Simulation summary

With r2SCAN, we obtain for Mg migration by the vacancy mechanism in Ni2Al3 [P-3m1] (starting from Mg on Ni's site and a vacancy of Ni, whose lowest pair has Mg moved to Al's site) (remark: not checked against measurements; the host rearranges differently round the pair and the lone vacancy) a solute–vacancy binding energy (positive = attractive) of 0.49 eV.
Calculations on Pt diffusing by the vacancy mechanism in columbium carbide [Fm-3m] (on the C sublattice, in a pair with one C vacancy) with PBEsol on r2SCAN geometries (remark: not checked against measurements; the ideal crystal is unstable in this method) yield a solute–vacancy binding energy (positive = attractive) of 0.01 eV.
With r2SCAN, we obtain for Mg diffusing by the vacancy mechanism in Nb4N3 [I4/mmm] (on the Nb sublattice, in a pair with one Nb vacancy) (remark: not checked against measurements) a solute–vacancy binding energy (positive = attractive) of 0.14 eV.
With r2SCAN, we obtain for Pd migration by the vacancy mechanism in RhAl [Pm-3m] (on Rh's site, paired with a vacancy of Rh) (remark: not checked against measurements) a solute–vacancy binding energy (positive = attractive) of 0.17 eV.
With PBEsol on r2SCAN geometries, we obtain for Rh diffusing by the vacancy mechanism in titanium disilicide [Fddd] (from substitutional Rh on the Si sublattice plus an Si vacancy, the most stable pair having Rh on an Ti site, lattice parameters a < b < c) (remark: not checked against measurements; the host rearranges differently round the pair and the lone vacancy) a solute–vacancy binding energy (positive = attractive) of 1.29 eV.
Calculations on Cd diffusing by the vacancy mechanism in zirconium disilicide [Cmcm] (substitutional on the Si site, bound to V_Si, lattice parameters c < a < b) with PBEsol on r2SCAN geometries (remark: not checked against measurements) yield a solute–vacancy binding energy (positive = attractive) of -0.15 eV.
With optB86b-vdW on r2SCAN geometries, we obtain for Si diffusing by the vacancy mechanism in TiRu [Pm-3m] (on the Ru sublattice, in a pair with one Ru vacancy) (remark: not checked against measurements; a structure wasn't relaxed in its final electronic state) a solute–vacancy binding energy (positive = attractive) of 0.19 eV.
With optB86b-vdW on r2SCAN geometries, we obtain for Bi migration by the vacancy mechanism in TiB2 [P6/mmm] (on Ti's site, paired with a vacancy of Ti) (remark: not checked against measurements; may not be converged with the cell's size) a solute–vacancy binding energy (positive = attractive) of 0.78 eV.